DFT-HSE06 run on La2Sr, (110) film, ~8 Å thick, outermost Sr replaced by Ba finished: computed band-gap energy = 0.00 eV
WC run on Y2ZnAl [P4/mmm], (110) surface, 5.0 Å film finished: computed band-gap energy = 0.00 eV
DFT-HSE06 run on CoGa6Ni2 [No. 164] finished: computed band-gap energy = 0.00 eV
DFT-HSE06 run on CaInMg [No. 62], (001) surface plane, 13.1 Å thin film finished: computed band-gap energy = 0.00 eV
DFT-r2SCAN run on Au4MnZn3 [No. 123] (remark: not the ground state) finished: computed band-gap energy = 0.00 eV
DFT-r2SCAN run on Al2AsInP2 [No. 119], (100) surface plane, 8.0 Å thin film finished: computed band-gap energy = 1.56 eV
DFT-HSE06 run on NaO3 [Imm2], (110) surface, 13.4 Å film finished: computed band-gap energy = 0.00 eV
DFT-HSE06 run on Li2AlGaSe4 [C2] finished: computed band-gap energy = 3.60 eV
DFT-PBEsol run on MoRu3Si2 [No. 123], (101) surface plane, 11.0 Å thin film finished: computed band-gap energy = 0.00 eV
DFT-HSE06 run on Au5Ag4Zn4 [I4/m], (110) surface, 7.1 Å film finished: computed band-gap energy = 0.00 eV
DFT-HSE06 run on AgIr2Mg3 [No. 123], (110) surface plane, 4.5 Å thin film finished: computed band-gap energy = 0.00 eV
PBEsol+DMFT run on wolframite-type FeO4V [No. 13], (001) surface plane, 4.8 Å thin film (remark: not the ground state) finished: computed band-gap energy = 2.66 eV [measured: bulk FeO4V (P-1): optical gap 2.1 eV]
DFT-HSE06 run on BeHg3S4 [I-42m], (100) surface, 14.0 Å film finished: computed band-gap energy = 1.47 eV
DFT-PBEsol run on B3W4, (010) film, film thickness ~8 Å finished: computed band-gap energy = 0.00 eV
DFT-HSE06 run on ZrPtNi2Pd2 [Imm2] finished: computed band-gap energy = 0.00 eV
DFT (LDA) run on Hf3Pd2Ru [No. 123], (110) surface plane, 4.5 Å thin film finished: computed band-gap energy = 0.00 eV